First-principles data

When PbSiGe<sub>2</sub> (P3m1) is calculated with PBE, the near-Fermi-level density of states (DOS, window half-width ≈ 0.4 eV) is 0.172 states/eV per atom.

We ran PBE on KEuAu<sub>2</sub>Al<sub>2</sub> (Cm) and found that its shortest nearest-neighbor distance is 2.597 angstrom.

When Sb substituting for Te (site 2 of 3) in Mg4STe3 (P3m1) (1 in 12) is calculated with PBE, the unit-cell edge length a is 4.444 angstrom, the c-axis lattice parameter is 14.69 angstrom, the mean dopant-site bond length (CN = 4) is 2.810 angstrom and the atomic volume change ΔΩ/Ω<sub>0</sub> is 0.072 %.

We ran vdW-DF-cx on the (100) surface of Au3In (Pmmn) (9.4 Å film) (remark: doubtful: it includes the strain energy of another functional's geometry) and found that its surface energy σ is 1.0 J/m2.

We ran LDA on the (010) surface plane of IrNiSi<sub>2</sub> (Pmc2<sub>1</sub>) (17.9 Å thin film) and found that its work function is 4.7 eV.

When the (001) surface plane of Zr<sub>2</sub>TiN<sub>3</sub> (I4/mmm) (6.8 Å thin film) is calculated with PBEsol, the work function is 2.2 eV.

When the (100) surface plane of marcasite-type copper diselenide (12.7 Å thin film) is calculated with revPBE, the near-Fermi-level density of states (DOS, window half-width ≈ 0.2 eV) is 0.519 states/eV per atom.

We ran PET-OMAD-S (machine-learned potential) on the (110) surface plane of germanium diselenide (I-42d) (10.7 Å thin film) and found that its surface energy σ is 0.5 J/m2.

When the (11-20) surface of Mg4S2SeTe (P3m1) (6.3 Å film) is calculated with PET-MAD-S 1.6 (machine-learned potential), the surface energy σ is 0.5 J/m2.

We ran PBE on AgAl (P2/m) and found that its unit-cell edge length a is 4.949 angstrom, its b is 3.045 angstrom, its c-axis lattice parameter is 9.200 angstrom, its ρ is 6.576 g/cm³, its mean nearest-neighbour (NN) spacing is 2.759 angstrom and its β (conventional cell) is 100.8 deg.

We ran PBEsol on the (001) surface of NiFe (C2/m) (8.5 Å film) and found that its work function is 4.2 eV.

We ran PBE on the point defect P<sub>Al</sub><sup>0</sup> in ordered Ga<sub>0.5</sub>Al<sub>0.5</sub>P (P3m1) (supercell of 36 atoms) and found that its mean outward displacement of first-shell atoms from the defect site is 0.024 angstrom and its maximum change in position of a host atom is 0.078 angstrom.

When the (100) surface plane of matlockite PbFCl (4.1 Å thin film) is calculated with PBEsol, the CBM depth below vacuum is 3.3 eV.

We ran rigid-ion Morse (force field) on Ba<sub>2</sub>SrCo<sub>3</sub>O<sub>6</sub> (C2) and found that its cell volume per atom is 17 A^3/atom.

When a neutral Mo vacancy in 2H-MoTe2 (P63/mmc) (under +1% of biaxial strain in the (0001) plane, 24-atom cell, Mo-rich) is calculated with MACE-MPA-0 (machine-learned potential) (remark: doubtful: it includes the strain energy of another functional's geometry), the E<sub>f</sub> is 2.1 eV.

When YH3O3 (P63/m) is calculated with LDA, the ρ is 4.131 g/cm³, the mean nearest-neighbour (NN) spacing is 1.180 angstrom, the unit-cell edge length a is 6.133 angstrom, the c-axis lattice parameter is 3.454 angstrom and the average distance from Y to its 9 nearest neighbors is 2.376 angstrom. Experiment gives YH3O3 (P63/m) a density of 3.81 g/cm³ (hexagonal) and a = 6.24, c = 3.53 Å (Y(OH)3 type).